{"compound": "MgGd2Ge2", "space_group": "P4/mbm", "system": "+1.5% [001] uniaxial strain, lateral dimensions fixed", "method": "GGA-PBE", "mean nearest-neighbour (NN) spacing [Å]": 2.808, "minimum first-shell distance around Ge [Å]": 2.556, "longest Ge bond length in the first coordination shell [Å]": 2.556}
{"compound": "CdSn5O6", "system": "sheet", "method": "GGA-PBEsol", "mean nearest-neighbour (NN) spacing [Å]": 2.169, "z_max − z_min of the atomic positions [Å]": 2.370, "cell length a [Å]": 4.172, "unit-cell edge length b [Å]": 10.65, "Cd-site bond length averaged over the 4 nearest neighbours [Å]": 2.191}
{"compound": "NbWReS6", "system": "2D sheet, biaxial in-plane strain ε = +3.6%", "method": "r²SCAN", "mean nearest-neighbour (NN) spacing [Å]": 2.430, "z_max − z_min of the atomic positions [Å]": 3.110, "minimum first-shell distance around S [Å]": 2.403, "longest S bond length in the first coordination shell [Å]": 2.484}
{"compound": "rhombohedral BiFeO3", "space_group": "R3c", "system": "+2% uniaxial strain along [0001], other dimensions held", "method": "GGA-PBEsol", "mean nearest-neighbour (NN) spacing [Å]": 2.011, "minimum first-shell distance around O [Å]": 1.939, "longest O bond length in the first coordination shell [Å]": 2.458}
{"compound": "Ru7Co", "space_group": "P4/mmm", "system": "+1.6% uniaxial strain along [001], other dimensions held", "method": "GGA-PBEsol", "mean nearest-neighbour (NN) spacing [Å]": 2.617, "minimum first-shell distance around Ru [Å]": 2.596, "longest Ru bond length in the first coordination shell [Å]": 2.681}
{"compound": "NbO2", "space_group": "P42/mnm", "system": "on the lattice of VO2", "method": "GGA-PBEsol", "mean nearest-neighbour (NN) spacing [Å]": 1.876, "Nb-site bond length averaged over the 6 nearest neighbours [Å]": 1.923}
{"compound": "GeSc2Se2Te2", "system": "2D sheet, biaxial in-plane strain ε = +0.5%", "method": "rev-vdW-DF2", "mean nearest-neighbour (NN) spacing [Å]": 2.761, "z_max − z_min of the atomic positions [Å]": 10.53, "minimum first-shell distance around Sc [Å]": 2.799, "longest Sc bond length in the first coordination shell [Å]": 2.849}
{"compound": "SnO2 (tin(IV) oxide)", "space_group": "I41/amd", "system": "keeping the TiO2 lattice", "method": "DFT-LDA", "mean nearest-neighbour (NN) spacing [Å]": 1.906, "Sn-site bond length averaged over the 6 nearest neighbours [Å]": 1.940}
{"compound": "ZrTiPt2Si4", "space_group": "Pm", "system": "+1.5% biaxial strain parallel to (010), zero out-of-plane strain", "method": "GGA-PBE", "mean nearest-neighbour (NN) spacing [Å]": 2.588, "minimum first-shell distance around Pt [Å]": 2.534, "longest Pt bond length in the first coordination shell [Å]": 2.807}
{"compound": "PtAu", "space_group": "R-3m", "system": "+1.6% biaxial strain parallel to (0001), zero out-of-plane strain", "method": "GGA-PBEsol", "mean nearest-neighbour (NN) spacing [Å]": 2.862, "minimum first-shell distance around Au [Å]": 2.862, "longest Au bond length in the first coordination shell [Å]": 2.866}
{"compound": "Na2AuInP2", "space_group": "P-4m2", "system": "keeping the Na2AgInP2 lattice", "method": "GGA-PBE", "mean nearest-neighbour (NN) spacing [Å]": 2.796, "Au-site bond length averaged over the 12 nearest neighbours [Å]": 3.018}
{"compound": "SrPbZr2O6", "space_group": "Pmm2", "system": "on the lattice of CaPbZr2O6", "method": "r²SCAN", "mean nearest-neighbour (NN) spacing [Å]": 2.133, "Sr-site bond length averaged over the 4 nearest neighbours [Å]": 2.673}
{"compound": "TiMoS4", "space_group": "P-6m2", "system": "-4.5% biaxial strain in the (0001) plane, other dimensions held", "method": "PBE+D3(BJ)", "mean nearest-neighbour (NN) spacing [Å]": 2.374, "minimum first-shell distance around Mo [Å]": 2.381, "longest Mo bond length in the first coordination shell [Å]": 2.381}
{"compound": "HfSSe", "system": "sheet, +1.6% biaxial strain in its plane", "method": "r²SCAN", "mean nearest-neighbour (NN) spacing [Å]": 2.596, "z_max − z_min of the atomic positions [Å]": 3.137, "minimum first-shell distance around Se [Å]": 2.675, "longest Se bond length in the first coordination shell [Å]": 2.682}
{"compound": "ScInGaN3", "space_group": "P3m1", "system": "-2.4% biaxial strain parallel to (10-10), zero out-of-plane strain", "method": "GGA-PBEsol", "mean nearest-neighbour (NN) spacing [Å]": 2.159, "minimum first-shell distance around In [Å]": 2.248, "longest In bond length in the first coordination shell [Å]": 2.271}
{"compound": "YSc6N7", "space_group": "C2/m", "system": "+2% biaxial strain parallel to (010), zero out-of-plane strain", "method": "GGA-PBEsol", "mean nearest-neighbour (NN) spacing [Å]": 2.247, "minimum first-shell distance around Y [Å]": 2.359, "longest Y bond length in the first coordination shell [Å]": 2.373}